ThSn3 (Pm-3m) (keeping the ThRh3 lattice) was studied in r2SCAN (remark: doubtful), where its density of states within about 0.2 eV of the Fermi level equals 0.580 states/eV per atom and its mean Fermi velocity equals 6.526 10⁵ m/s.
Within LDA, Sr2ZrNbO6 (I4/m) (+2.4% equibiaxial strain in (100), other strain components zero) is found to have a density of states within about 0.2 eV of the Fermi level of 0.234 states/eV per atom, an energy relative to the unstrained cell of 19.37 meV/atom and a mean in-plane stress, positive in tension of 9.286 GPa.
Within PBEsol, AuYO2 (P3m1) (keeping the AuBiO2 lattice) is found to have a density of states within about 0.2 eV of the Fermi level of 0.338 states/eV per atom and a mean Fermi velocity of 2.179 10⁵ m/s.
Within PBE, ScGa2AlO6 (P4/mmm) (P = 6 GPa) is found to have a density of states within about 0.2 eV of the Fermi level of 0.588 states/eV per atom.
Within PBE, bcc molybdenum is found to have a density of states within about 0.2 eV of the Fermi level of 0.626 states/eV per atom and a mean Fermi velocity of 7.853 10⁵ m/s.
Within r²SCAN+rVV10, Ga2Se2Te (R-3m) (on the lattice of Sb2Se2Te) is found to have a density of states within about 0.2 eV of the Fermi level of 0.406 states/eV per atom.
Within PBEsol, TiNbGe2Si2 (F222) (+1% uniaxial deformation along [010]) is found to have a density of states within about 0.2 eV of the Fermi level of 0.283 states/eV per atom, an energy relative to the unstrained cell of 1.345 meV/atom and a uniaxial stress, positive in tension of 2.863 GPa.
Within PBE, Zr2TiNiSi4 (Pm) (-1.5% biaxial strain parallel to (100)) is found to have a density of states within about 0.2 eV of the Fermi level of 0.520 states/eV per atom, an energy relative to the unstrained cell of 4.823 meV/atom and a mean in-plane stress, positive in tension of -3.294 GPa.
Within PBEsol+D3(BJ)+SOC, rock-salt HgS (Fm-3m) (at 4 GPa) is found to have a density of states within about 0.2 eV of the Fermi level of 0.419 states/eV per atom and a mean Fermi velocity of 6.430 10⁵ m/s.
Pb2ZrNbO6 (Fm-3m) (+0.75% shear strain between [110] and [001]) was studied in PBE, where its density of states within about 0.2 eV of the Fermi level equals 0.385 states/eV per atom, its energy relative to the unstrained cell equals -0.077 meV/atom and its shear stress equals -0.002 GPa.
Within r2SCAN, ordered Ti0.2Zr0.8N (Immm) is found to have a density of states within about 0.2 eV of the Fermi level of 0.351 states/eV per atom.
Within LDA, Cu2CdSnO4 (P-3m1) (+0.8% biaxial strain in the (11-20) plane) (remark: doubtful: the average over energy may be far from the value at the Fermi level itself, and can even change the other way) is found to have a density of states within about 0.2 eV of the Fermi level of 0.541 states/eV per atom.
Within r2SCAN, BaSb2 (P21/m) (remark: doubtful) is found to have a density of states within about 0.2 eV of the Fermi level of 0.090 states/eV per atom.
Within PBE, LaPt2GeSn (Pmm2) (+3% uniaxial deformation along [001]) is found to have a density of states within about 0.2 eV of the Fermi level of 0.599 states/eV per atom.
Ba3Hg3As2P (P-6) was studied in LDA, where its density of states within about 0.2 eV of the Fermi level equals 0.428 states/eV per atom.
B3N2Sb (Imm2) (keeping the B3N2As lattice) was studied in revPBE, where its density of states within about 0.2 eV of the Fermi level equals 0.115 states/eV per atom.
Ru2HgSi (P4/mmm) (-1.2% uniaxial deformation along [110]) was studied in PBEsol, where its density of states within about 0.2 eV of the Fermi level equals 1.078 states/eV per atom, its mean Fermi velocity equals 3.154 10⁵ m/s, its energy relative to the unstrained cell equals 1.466 meV/atom and its uniaxial stress, positive in tension equals -2.533 GPa.
lanthanum ferrite (LaFeO3) (R-3c) (P = 4 GPa) was studied in PBE, where its density of states within about 0.2 eV of the Fermi level equals 0.533 states/eV per atom, its spin polarisation near the Fermi level equals -64.70 % and its largest spin moment on one atom equals 2.402 μB. Measurements on LaFeO3 (orthorhombic perovskite, Pnma) at ambient pressure find an ordered moment of 4.4 μB (for Fe, neutron diffraction).
1T-TiTe2 (P-3m1) (+3% biaxial strain in the (0001) plane) was studied in r²SCAN+rVV10, where its density of states within about 0.2 eV of the Fermi level equals 0.391 states/eV per atom, its mean Fermi velocity equals 3.577 10⁵ m/s, its energy relative to the unstrained cell equals 12.89 meV/atom and its mean in-plane stress, positive in tension equals 2.551 GPa.
Within RPBE, Pb3SiC2 (P3m1) (P = 0.5 GPa) is found to have a density of states within about 0.2 eV of the Fermi level of 0.279 states/eV per atom.
WMoP2Cl2 (P-6m2) was studied in LDA, where its density of states within about 0.2 eV of the Fermi level equals 0.688 states/eV per atom.
Within PBE, Ni2GaAs (Pmc21) ([010], [001] shear strain component = +1.5%) is found to have a density of states within about 0.2 eV of the Fermi level of 0.375 states/eV per atom, an energy relative to the unstrained cell of 0.875 meV/atom and a shear stress of 1.367 GPa.
WMoC (R3m) was studied in WC, where its density of states within about 0.2 eV of the Fermi level equals 0.487 states/eV per atom and its mean Fermi velocity equals 5.844 10⁵ m/s.
LuYOsMg (F-43m) (+1.6% axial strain along [110] at fixed cross-section) was studied in PBEsol, where its density of states within about 0.2 eV of the Fermi level equals 0.600 states/eV per atom, its mean Fermi velocity equals 4.548 10⁵ m/s, its energy relative to the unstrained cell equals 2.125 meV/atom and its uniaxial stress, positive in tension equals 2.135 GPa.
Within r²SCAN+rVV10, ordered NiGe0.5Si0.5 (Pmm2) is found to have a density of states within about 0.2 eV of the Fermi level of 0.437 states/eV per atom and a mean Fermi velocity of 5.681 10⁵ m/s.
AlTaO2Se2 (Cmmm) was studied in PBE, where its density of states within about 0.2 eV of the Fermi level equals 0.163 states/eV per atom.
orthorhombic NiGe (Pnma) (-1% biaxial strain in the (010) plane) was studied in PBE, where its density of states within about 0.2 eV of the Fermi level equals 0.312 states/eV per atom, its energy relative to the unstrained cell equals 1.622 meV/atom and its mean in-plane stress, positive in tension equals -1.494 GPa.
Within r2SCAN, CoNi3SiPb3 (Pm) is found to have a density of states within about 0.2 eV of the Fermi level of 0.465 states/eV per atom.
AgIrCo2 (P4/mmm) was studied in PBEsol, where its density of states within about 0.2 eV of the Fermi level equals 1.217 states/eV per atom, its mean Fermi velocity equals 3.138 10⁵ m/s, its spin polarisation near the Fermi level equals -54.50 %, its largest spin moment on one atom equals 1.815 μB, its Drude plasma energy (mean over directions) equals 6.340 eV and its Drude plasma energy (in the basal plane) equals 6.234 eV.
Mn2PCl (P3m1) (spin-polarized, FM) was studied in TPSS, where its density of states within about 0.2 eV of the Fermi level equals 0.497 states/eV per atom, its mean Fermi velocity equals 2.641 10⁵ m/s, its spin polarisation near the Fermi level equals -46.72 % and its largest spin moment on one atom equals 3.607 μB.
Within PBE, TaNbCo4 (F-43m) (-1% uniaxial strain along [001]) is found to have a density of states within about 0.2 eV of the Fermi level of 1.522 states/eV per atom, a spin polarisation near the Fermi level of -10.89 %, a largest spin moment on one atom of 0.245 μB, an energy relative to the unstrained cell of 1.116 meV/atom and a uniaxial stress, positive in tension of -2.676 GPa.
SnSb2Se2Te2 (R-3m) (+1.6% biaxial strain in the (0001) plane, other dimensions held) was studied in r2SCAN, where its density of states within about 0.2 eV of the Fermi level equals 0.323 states/eV per atom, its energy relative to the unstrained cell equals 5.237 meV/atom and its mean in-plane stress, positive in tension equals 1.781 GPa.